Compound, Symmetry, System, Theory, Remark, Result
silicon–nickel neutral-atom pair in isolation, -, "CM-frame energies, classical scattering off the repulsive wall of the lowest electronic state found", scalar-relativistic PBE0, not checked against measurements, cross section for momentum transfer at an energy of 100 eV 2.80 Å²; cross section for momentum transfer at an energy of 300 eV 1.73 Å²; cross section for momentum transfer at an energy of 1000 eV 0.861 Å²; cross section for momentum transfer at an energy of 3000 eV 0.399 Å²
bare amorphous InGaZnO4, -, "surface Ga atom (bonded to 3 O, and to Cl of the adsorbate; 1.9 Å below the adsorbate-free surface's top heavy atom) beside reacted BCl3 (split into BCl2 (on O and Zn) and Cl (on Ga)), coverage 0.86 per nm²", r2SCAN ΔSCF on r2SCAN+rVV10 geometries, "its lab check passed, but had no case like this; one small patch, and a learned potential made the glass; other products may be lower", Ga 2p3/2 relative binding energy (substrate line set to zero) 0.31 eV; ΔBE_initial(Ga 2p3/2) vs. substrate peak 0.15 eV; final-state (screening) contribution to the Ga 2p3/2 binding energy shift from the substrate line 0.16 eV
a-In–Ga–Zn–O with cation ratio In:Ga:Zn = 1:1:4, -, "In atom (neighbours O at 2.13, 2.15, 2.18, 2.22, 2.32 and 2.36 Å; nearest metal Ga at 2.89 Å), pristine structure from quench run 4", LAK ΔSCF on r2SCAN geometries, not checked against measurements; a learned potential made the glass, In 3d BE shift vs. mean In BE of the defect-free film 0.00 eV
cubic NiAl, Pm-3m, "freestanding 1.29-nm-thick (100)-oriented thin film, 9-atomic-layer slab, Al termination on both surfaces, ordered Cl overlayer adsorbed on the upper one at a coverage of 6.1 atoms/nm², 300 K, current ∥ [011]", PBEsol on rescaled r2SCAN geometries, not checked against measurements, ballistic conductance per unit width at E − E_F = -0.2 eV 15.8 G₀/nm; ballistic conductance per unit width at E − E_F = -0.1 eV 14.7 G₀/nm; ballistic conductance per unit width at E − E_F = +0.1 eV 16.0 G₀/nm; ballistic conductance per unit width at E − E_F = +0.2 eV 15.2 G₀/nm
calcium–arsenic neutral-atom pair in isolation, -, "different orbitals for different spins, lowest state found", scalar-relativistic r2SCAN, -, spin-squared expectation value ⟨S²⟩ at 0.5 Å 3.76; spin-squared expectation value ⟨S²⟩ at 0.6 Å 3.76; spin-squared expectation value ⟨S²⟩ at 0.7 Å 3.76; spin-squared expectation value ⟨S²⟩ at 0.8 Å 3.76; spin-squared expectation value ⟨S²⟩ at 0.9 Å 0.75; spin-squared expectation value ⟨S²⟩ at 1 Å 0.75
rutile TiO2, -, "Ce at the Ti position, dopant-favourable growth limit, (Δμ_Ce, Δμ_Ti) = (-9.02, -7.76) eV with respect to the elements", r2SCAN with HSE06 band edges, not checked against measurements, E_form at the VBM (q = +2) 1.78 eV; E_form at the VBM (q = 0) 1.83 eV; defect formation enthalpy with the Fermi energy at midgap 1.83 eV
InN, P63mc, "Mn on In's site at the inversion domain boundary of the type IDB* on (10-10), charge -1", HSE06 on r2SCAN geometries, not checked against measurements; the charge may not stay on the guest, "ΔE_seg (site adjacent to the fault plane, nearest position, negative = segregation favored) -0.047 eV"
a-In-Zn-O (cation ratio In:Zn = 2:1), -, "In atom (bonded to 5 O at 2.09 to 2.29 Å), pristine structure from quench run 2", r2SCAN with semicore states, "such values missed their lab check, which had only other elements; a learned potential made the glass", quadrupole coupling constant C_Q of ¹¹⁵In -116 MHz
amorphous SiO2 with 4.1×10¹⁴ OH/cm², -, "dichlorodimethylsilane adsorbed, 1.45 nm² slab cell, gas phase at 10 Pa", transition-state theory on optB88-vdW//r2SCAN+rVV10, not checked against measurements; one patch of a glass that a learned potential made; the slab has a lower form, "log10 of the equilibrium fractional coverage by the intact molecule at 250 °C, ignoring reactions -3.5"
bare Cu(111), -, "C atom (in CH3S; bonded to 3 H and S; one of 2 alike) of reacted Me2S2 (split into 2 × CH3S (on Cu)), coverage 1.14 per nm²", r2SCAN+rVV10, other products may be lower, interatomic distance between bonded C and H atoms 1.09 Å; interatomic distance between bonded C and S atoms 1.84 Å; vertical offset Δz from the highest non-H atom of the pre-adsorption surface 3.0 Å
tetragonal Ru2Al3, I4/mmm, "V_Al–O complex, the lowest of the inequivalent Al sites, O next to 4 Al and 1 Ru, one Ru atom moved from its own site to a site of Al, including the vacancy's formation, O taken from H2O with release of H2, removed Al referred to the pure element", RPBE on rescaled r2SCAN geometries, not checked against measurements, solution energy without ZPE correction 3.42 eV; E_sol incl. r2SCAN ZPE 3.20 eV
the reaction MoCp(CO)2(NO)(g) + 5 H2O2(g) → Mo(s) + 6 CO2(g) + CO(g) + 15/2 H2(g) + 1/2 N2(g), -, -, ωB97M-V with measured sublimation enthalpies, this method missed its lab check, "change in enthalpy on reaction, ΔH, at 298 K -16.64 eV"
SiH3SiHSiH3 adsorbed on silicon-terminated C54-TiSi2(111) after deposition of 8.8 at./nm² of silicon, -, lateral cell area: 1.36 nm², r2SCAN+rVV10//rev-vdW-DF2, the same calculation in rev-vdW-DF2 missed its lab check on clean surfaces, formation energy with SiH4(g) and H2(g) as reference states -0.86 eV; shift in adsorption energy vs. the clean surface (positive if weaker) -0.19 eV
surface reaction MoI4(ads) + SiH3(ads) → MoI3(ads) + SiH3I(ads) on Si-terminated tetragonal MoSi2(112), -, -, rev-vdW-DF2, this method puts whole depositions too far uphill, Δ_rE for separately adsorbed species -0.69 eV
the aqueous equilibrium [La(H2O)9]³⁺ + C2H3O2⁻ ⇌ [La(C2H3O2)(H2O)8]²⁺ + H2O, -, "ligand, in any protonation state: acetate", PBE0-D3(BJ)/SMD//B3LYP-D4 with 12 explicit outer waters, the same calculation in ωB97M-V/SMD missed its lab check; the method's mean absolute error on like measurements is 2.2 log units, log10 of the complex formation constant at 25 °C 2.6
isolated slab with 8 metal-atom layers built from bulk ferroelectric Pca21 HfO2 in the (011) orientation, -, "polar c axis, 2 O replaced with F (2 F per O) on each face of a 37 Å² surface cell", LDA on r2SCAN+rVV10 geometries, not checked against measurements, bulk energy of the parent phase with respect to monoclinic P21/c bulk 48.6 meV per cation; vacuum-level shift on going from the negatively to the positively polarised face -1.73 eV
β-Ga2O3, C2/m, "C at the O position, on O bonded to 3 Ga at 1.91 Å on average, magnetization 1 μB per cell at charge +3 and 0 μB per cell at charge +2, not the lowest-energy form at charge +3", HSE06, it has rearranged away from the named sites; one charge is never the lowest (negative U); such values missed their lab check, emission linewidth at 0 K for electron capture by the +3 charge state 0.58 eV
ZB InP, -, "F at the P position, defect charge +2, F in a relaxed off-site position, scattering by free carriers excluded, 1e20 defects per cm³", PBEsol (partly with r2SCAN force constants) + T-matrix and Boltzmann transport, "the same calculation in r2SCAN missed its lab check on dopants that give free carriers; the defect's scattering is probably a little low; rough, as an atom is too loosely held to be harmonic", mode-averaged phonon-defect scattering rate at 0.5 THz with only the interatomic force constants (IFCs) perturbed 1.2 ns⁻¹; mode-averaged phonon-defect scattering rate at 1 THz with only the interatomic force constants (IFCs) perturbed 140 ns⁻¹; mode-averaged phonon-defect scattering rate at 1.5 THz with only the interatomic force constants (IFCs) perturbed 67 ns⁻¹; mode-averaged phonon-defect scattering rate at 2 THz with only the interatomic force constants (IFCs) perturbed 68 ns⁻¹; mode-averaged phonon-defect scattering rate at 3 THz with only the interatomic force constants (IFCs) perturbed 120 ns⁻¹
clean (100)-oriented TiN surface, -, "reaction MoO2Cl2 → MoO2Cl* + Cl* at a full inhibitor layer of butylphosphonic acid (bound by BuPO3H2 → PC4H10O3* + ½ H2; 5.6 per nm²), 1.78 nm² slab cell, gas phase at 10 Pa", transition-state theory on rev-vdW-DF2//r2SCAN+rVV10, "not checked against measurements; from a constrained structure, not a true saddle; its electronic state is in doubt; with estimated vibrations", decadic logarithm of the rate coefficient in s⁻¹ for reaction out of the adsorbed state at 400 °C -38.2
decomposition of adsorbed Al(CH3CH(CH2)CH3)(Me-amd) to adsorbed Al(Me-amd) and adsorbed CH3CH(CH2)CH3 on the Al/Sc-terminated (111) surface of Al3Sc, -, "Me-amd: N,N'-dimethylacetamidinate", rev-vdW-DF2, this method missed its lab check, transition-state energy relative to the adsorbed reactant 1.24 eV
H adsorbed on free-standing single-layer InSe, -, -, r2SCAN+rVV10, the same atoms are lower as another defect; not checked against measurements, "formation energy for charge state q = 0, with H2 gas as the source 1.70 eV"
SrCu2Ge2, I4/mmm, r2SCAN structure, HSE06 + Boltzmann transport with a constant relaxation time, the same calculation in r2SCAN missed its lab check on Hall coefficients for a constant mean free path, "ordinary Hall coefficient for B ∥ a and ω_cτ ≪ 1 at 295 K (R_H < 0 for electrons) 1.18 ×10⁻¹⁰ m³/C; low-field ordinary R_H (295 K, H ∥ c) -0.179 ×10⁻¹⁰ m³/C; low-field ordinary Hall constant at 295 K, averaged over field directions (positive if hole-like) 0.725 ×10⁻¹⁰ m³/C"
aqueous cleavage of the Si-Si bond of SiH(OH)-SiH2 in the ring SiH(OH)(SiH2)4 (a cluster model of amorphous silicon) by HF2⁻, -, "3 additional explicit water molecules, 1 M etchant, associative mechanism", ωB97M-V/SMD//B3LYP-D4, this method missed its lab check, Gibbs free energy barrier at 25 °C (largest rise from the reactants or any preceding minimum) 47.7 kJ/mol; per-bond log10 TST rate (rate in s⁻¹) for 1 M etchant at T = 25 °C 4.4; log_10 of the per-bond second-order Eyring rate constant (M⁻¹ s⁻¹) at 25 °C in the dilute limit 4.4
an isolated pair of neutral Cr and Y atoms, -, "lowest electronic state found, classical scattering by the repulsive part of the potential, Y striking Cr at rest, by laboratory energy", scalar-relativistic r2SCAN, not checked against measurements, −(1/N)(dE/dx)_n at E = 271 eV 475 eV Å²; −(1/N)(dE/dx)_n at E = 813 eV 905 eV Å²; −(1/N)(dE/dx)_n at E = 2710 eV 1660 eV Å²; −(1/N)(dE/dx)_n at E = 8130 eV 2510 eV Å²
the reaction cyclo[C(CH2CH3)CH2CHCHCHCH]* → PhEt* + H* on Ru(10-11), -, PhEt: ethylbenzene, harmonic transition-state theory on RPBE//rev-vdW-DF2, -, "decadic logarithm of the forward rate coefficient in s⁻¹ at 200 °C 11.6; decadic logarithm of the forward rate coefficient in s⁻¹ at 300 °C 11.9; decadic logarithm of the forward rate coefficient in s⁻¹ at 400 °C 12.1; log10 k_b (s⁻¹ per site, unit coverages) at 300 °C 4.7"
gas-phase reaction InCp + HF → InF + CpH, -, -, r2SCAN-D4//PBE0-D3(BJ), not checked against measurements, ΔH(298 K) of reaction 11.0 kJ/mol
"Ir(111)-(2×2)-O (θ = 1/4, fcc sites)", -, "C atom (bonded to 2 H, C and S) of intact adsorbed EtSH, at a coverage of 0.98/nm²", RPBE ΔSCF on r2SCAN+rVV10 geometries, not checked against measurements, "core-level C 1s binding-energy shift (relative to C bonded to 2 H, C and S in gaseous EtSH, after adding the adsorbate-free surface's work function) -1.16 eV"
reaction 7/3 Al(CH3CH(CH2)CH3)3(g) + 1/3 [CuI]3(g) → CuAl2(s) + 1/3 AlI3(g) + 7 CH3C(CH2)CH3(g) + 7/2 H2(g), -, -, ωB97M-V with measured sublimation enthalpies and rev-vdW-DF2's formation energy of the solid, this method missed its lab check, "change in enthalpy on reaction, ΔH, at 298 K 3.76 eV"
"SiMe3(NMe2) adsorbed on amorphous Si2N2O with 1.7 NH2, 3.4 OH and 3.4 NH per nm²", -, 0.85 intact molecules per nm², rev-vdW-DF2//r2SCAN+rVV10, "not checked against measurements; one small patch, and a learned potential made the glass; the surface is metastable, as it has a lower form", ΔE_ads (negative means binding) -0.72 eV
gas-phase dissociation GaMe2(OEt)⁺ → GaMe2 + OEt⁺ (rearranged), -, -, ωB97M-V//ωB97X-D3(BJ), not checked against measurements, D(0 K) 1.63 eV
Ge–Si bond cleavage in GeH3-SiH3 (a cluster model of SiGe) by F⁻ in aqueous solution, -, "microsolvated by 3 extra waters, 1 mol/L etchant, direct reaction without forming an adduct, not the most favorable path found", r2SCAN-D4/SMD//B3LYP-D4, this method missed its lab check; ωB97M-V's barriers for Ge and SiGe are far above those from measured etch rates, Gibbs free energy barrier at 25 °C (largest rise from the reactants or any preceding minimum) 168.5 kJ/mol
transition state of the gas-phase reaction CoCp2 + Si(OH)4 → Co(OSi(OH)3)Cp + CpH, -, "doublet path; second reactant: a molecular model of a silanol, in a model with no Si-H; surface modeled: silica", ωB97X-D3(BJ), -, bond-breaking Co···C distance 2.21 Å; Mayer bond order of the scissile cobalt–carbon bond 0.89; bond-breaking H···O distance 1.29 Å; Mayer bond order of the scissile hydrogen–oxygen bond 0.32; forming Co–O bond length 1.90 Å; Mayer bond order between the bond-forming Co and O atoms 0.54